Simulation summary

Formula & Space group & Case & Theory & Remark & Energy of formation [eV] \\
\hline
Ru$_{3}$VSi$_{2}$ & No. 123 & neutral Ru monovacancy (14-fold site), vs. pure elements, 24 atoms/cell & HSE06 hybrid DFT & doubtful: it includes the strain energy of another functional's geometry & 2.8 \\
Al$_{5}$NP$_{4}$ & No. 82 & neutral N-on-P antisite, vs. pure elements, 30 atoms/cell & r2SCAN meta-GGA & - & -0.3 \\
Cr$_{2}$VScO$_{6}$ & No. 146 & neutral H interstitial defect, vs. pure elements, 40 atoms/cell & r2SCAN meta-GGA & doubtful & 1.1 \\
Si$_{6}$C$_{5}$Ge & No. 6 & neutral Si monovacancy (site 1 of 6), vs. pure elements, 24 atoms/cell & r2SCAN meta-GGA & doubtful & 0.3 \\
Ga3Al3P5Sb & Cm & neutral P vacancy (site 2 of 5), 36-atom cell, from the pure elements & DFT (PBEsol) & - & 3.8 \\
AcKCl$_{4}$ & No. 123 & neutral K-on-Ac antisite, vs. pure elements, 24 atoms/cell & r2SCAN meta-GGA & - & 8.9 \\
TiZr$_{3}$Te$_{8}$ & No. 12 & neutral Te monovacancy (site 3 of 4), vs. pure elements, 24 atoms/cell & optB88-vdW & doubtful: it includes the strain energy of another functional's geometry & 3.1 \\
Cd$_{3}$PbSe$_{3}$Te & No. 25 & neutral Cd monovacancy (next to 2 Se and 2 Te), vs. pure elements, 32 atoms/cell & PET-OMat-S (machine-learned potential) & - & 2.3 \\
FeSr$_{3}$N$_{3}$ & No. 176 & neutral N monovacancy, vs. pure elements, 28 atoms/cell & SevenNet-0 (machine-learned potential) & - & 2.3 \\
Pt$_{7}$CaBa$_{2}$B$_{2}$ & No. 12 & neutral Pt monovacancy (12-fold site), vs. pure elements, 36 atoms/cell & PET-OMat-S (machine-learned potential) & - & 1.5 \\
NaGeCl$_{3}$ & No. 161 & neutral Na monovacancy, vs. pure elements, 30 atoms/cell & HSE06 hybrid DFT & doubtful: it includes the strain energy of another functional's geometry & 4.1 \\
La$_{6}$Ge$_{2}$AsTe$_{3}$ & No. 2 & neutral La monovacancy (next to 2 As, 1 Ge and 3 Te), vs. pure elements, 36 atoms/cell & TM & doubtful: it includes the strain energy of another functional's geometry & 4.4 \\
Hf4InC2As & P-6m2 & neutral In interstitial, 32-atom cell, from the pure elements & PET-OMAD-S (machine-learned potential) & - & 2.7 \\
PdMg$_{11}$Ca & No. 12 & neutral Ca monovacancy, vs. pure elements, 52 atoms/cell & r2SCAN meta-GGA & - & 2.3 \\
Ga3Al3PAs5 & Pm & neutral Al vacancy (site 3 of 3), 24-atom cell, from the pure elements & DFT-LDA & doubtful: it includes the strain energy of another functional's geometry & 4.1 \\
ZnCuLa$_{2}$Si$_{2}$ & No. 187 & neutral Si-on-Cu antisite, vs. pure elements, 24 atoms/cell & HSE06 hybrid DFT & doubtful: it includes the strain energy of another functional's geometry & -1.1 \\
TlPdY & No. 157 & neutral Pd monovacancy (next to 3 Tl and 6 Y), vs. pure elements, 27 atoms/cell & PET-OMat-S (machine-learned potential) & - & 1.8 \\
YAgSeTe & Cmm2 & neutral Y interstitial, 32-atom cell, from the pure elements & r2SCAN meta-GGA & - & -0.2 \\
CrCuGeS$_{4}$ & No. 12 & neutral Ge-on-S antisite (next to 1 Cr, 1 Cu and 2 Ge), vs. pure elements, 28 atoms/cell & r2SCAN+rVV10 & - & 2.8 \\
Rh$_{6}$SrGe$_{3}$Si & No. 187 & neutral Ge monovacancy, vs. pure elements, 33 atoms/cell & PET-OMat-S (machine-learned potential) & - & 3.1 \\
GaInAg$_{2}$Y$_{4}$ & No. 166 & neutral Ga-on-Y antisite (14-fold site), vs. pure elements, 32 atoms/cell & PET-OMAD-S (machine-learned potential) & - & 0.7 \\
Pd$_{4}$LaSr$_{3}$ & No. 123 & neutral La monovacancy, vs. pure elements, 32 atoms/cell & vdW-DF2 & doubtful: it includes the strain energy of another functional's geometry & 2.4 \\
Pt$_{2}$RuSc$_{3}$ & No. 123 & neutral Ru-on-Pt antisite, vs. pure elements, 24 atoms/cell & DFT (PBEsol) & doubtful & 1.1 \\
ZnAgCr$_{4}$S$_{8}$ & No. 119 & neutral Ag-on-Cr antisite, vs. pure elements, 28 atoms/cell & HSE06 hybrid DFT & doubtful: it includes the strain energy of another functional's geometry & 4.3 \\
Rb2SiH5F & I4mm & neutral F vacancy, 36-atom cell, from the pure elements & SevenNet-l3i5 (machine-learned potential) & - & 5.0 \\
Pd$_{7}$B$_{3}$ & No. 186 & neutral Pd monovacancy (site 3 of 3), supercell size: 40 atoms, chemical potential limit: Pd-rich & PET-MAD-S 1.6 (machine-learned potential) & - & 1.5 \\
SnCuPd$_{4}$ & No. 12 & neutral Cu monovacancy, vs. pure elements, 36 atoms/cell & MACE-MPA-0 (machine-learned potential) & - & 1.0 \\
Ni$_{4}$PtCo$_{4}$ & No. 139 & neutral Ni monovacancy, vs. pure elements, 27 atoms/cell & r2SCAN meta-GGA & - & 1.6 \\
half-Heusler CoNbGe & - & neutral Ge monovacancy, vs. pure elements, 48 atoms/cell & r2SCAN+rVV10 & - & 5.8 \\
Ga$_{4}$InNAs$_{4}$ & No. 8 & neutral Ga-on-As antisite (site 2 of 4), vs. pure elements, 30 atoms/cell & r2SCAN meta-GGA & - & 1.6 \\
CuAu$_{3}$Pd$_{2}$ & No. 12 & neutral Pd monovacancy (site 3 of 3), vs. pure elements, 36 atoms/cell & HSE06 hybrid DFT & doubtful: it includes the strain energy of another functional's geometry & 1.0 \\
Cd$_{5}$S$_{2}$Se$_{3}$ & No. 8 & neutral Se monovacancy (site 2 of 3), vs. pure elements, 30 atoms/cell & HSE06 hybrid DFT & - & 3.0 \\